1. α-cristobalite SiO2(101) with 4.9 single silanols per nm², Cl atom (in Cl2H2NZr; bonded to Zr; one of 2 alike) of the adsorbed product of the step O-ZrCl3* + NH3 → O-ZrCl2(NH2)* + HCl (earlier: ZrCl4 binds at O-H and loses Cl as HCl), coverage 0.61 per nm²: HSE06 ΔSCF on r2SCAN+rVV10 geometries (remark: not checked against measurements; the product may have lower forms) Cl 2p3/2 core-level shift with respect to Zr-bound Cl in gaseous ZrCl₄ -1.32 eV
2. bixbyite Y₂O₃, Ca on the Y site (CaY), at the 8a Wyckoff position with 6 O nearest neighbours, average distance 2.28 Å: HSE06 (remark: a lower state may be missing; a charge may not be stable; the host's gap may be too narrow; not checked against measurements) (0/1-) thermodynamic transition level above the valence band edge 0.62 eV, (0/1-) thermodynamic transition level below the conduction band edge 5.03 eV
3. InF₂⁺ formation from gas-phase InHF₂ (e⁻ + InHF₂ → InF₂⁺ + H + 2e⁻): ωB97M-V//ωB97X-D3(BJ) (remark: not checked against measurements) thermodynamic threshold energy at 0 K 11.93 eV
4. •C≡Si3 center with F added close to the interface of Al₂O₃ with (0001)-oriented 4H-SiC, 4H-SiC(0001̄) C-face/Al₂O₃, interface no. 2, 1.1 Å on the semiconductor side: r²SCAN (remark: one site in one model; shallow levels aren't counted; a lower structure may be missing; the passivant also bonds to other atoms) most stable charge state from the VBM to the CBM of 4H-SiC 0.00 e
5. amorphous InGaZnO4, O atom (bonded to 3 In and 1 Zn; 2.73 Å from the defect) at an O vacancy (charge 0; the missing O was bonded to 3 In; nearest metals In at 1.7 Å, In at 1.8 Å, In at 2.1 Å, Zn at 3.1 Å and In at 3.2 Å): LAK on r2SCAN geometries (remark: such values missed their lab check; a learned potential made the glass) C_Q (e²qQ/h) of ¹⁷O -1.95 MHz
6. amorphous Ga2O3, Ga atom (with a share of the trapped electrons; neighbours O at 1.84, 1.89 and 1.94 Å; nearest metal Ga at 2.46 Å; 1.8 Å from the defect) at an O vacancy holding one H (charge -1; as H on metal; the missing O was bonded to 3 Ga; nearest metals Ga at 1.3 Å, Ga at 1.8 Å, Ga at 2.5 Å, Ga at 3.0 Å and Ga at 3.1 Å): HSE06 ΔSCF on r2SCAN geometries (remark: not checked against measurements; a learned potential made the glass; metals trap two of the electrons, and in HSE06 such forms are almost never as stable as charge +1; without the cell's charged background, about 0.2 eV higher per unit of positive charge) Ga 2p core-level shift (CLS) from the mean Ga binding energy in the pristine film -0.46 eV
7. transition-state structure for H diffusing into Al₃Sc(111) (Al/Sc termination), the most weakly bound atom of an adsorbed layer of 10.3 H atoms/nm² (9 per cell), with the others left on the surface, between its most stable site up to 2.15 Å deep and that 2.15 to 4.3 Å deep: rev-vdW-DF2 lower of the two H vibrational frequencies perpendicular to the path (host atoms fixed) 1096 cm-1, higher of the two H vibrational frequencies perpendicular to the path (host atoms fixed) 1284 cm-1
8. third transition state in the aqueous cleavage of the Si-N bond of Si(NH2)2(OH)-NH2 (a cluster model of silicon nitride) by acid hydrolysis with H3O⁺, 3 further explicit waters, etchant at 1 mol/L, associative path; at this point: Si-N breaks: B3LYP-D4/C-PCM d(Si–N) for the bond to the leaving group 2.934 Å, imaginary frequency magnitude 126 cm-1